compound; symmetry; case; theory; remark; surface energy [J/m2]
TaTiSi2; Pmc21; (010) surface, 14.9 Å film; PET-OMat-S (machine-learned potential); -; 2.45
HfTiO₄(100) surface; No. 4; film thickness 9.7 Å; PBEsol; -; 1.44
HfZrN₂(110) surface; No. 123; film thickness 4.5 Å; PET-OMAD-S (machine-learned potential); -; 1.45
C54 TiGe₂(100) surface; -; film thickness 6.2 Å; BLYP; doubtful: it includes the strain energy of another functional's geometry; 0.91
Pd₄S(100) surface; No. 114; film thickness 7.7 Å; PBEsol; -; 1.58
B2 YIr(110) surface; No. 221; film thickness 9.6 Å; LDA; doubtful: it includes the strain energy of another functional's geometry; 1.91
rock-salt ZrN(110) surface; No. 225; film thickness 8.1 Å; LDA; doubtful: it includes the strain energy of another functional's geometry; 3.25
CaLaAlO₄(100) surface; No. 107; film thickness 9.3 Å; r2SCAN; -; 1.46
corundum-type Ti₂O₃(0001) surface; No. 167; film thickness 9.3 Å; r2SCAN; -; 1.84
FeSeS(100) surface; No. 31; film thickness 8.6 Å; PBE; doubtful: it includes the strain energy of another functional's geometry; 1.23
IrAgTe4; P21/c; (010) surface, 9.9 Å film; PBEsol; -; 0.49
AgO₄I(100) surface; No. 121; film thickness 10.4 Å; PBEsol; -; 0.10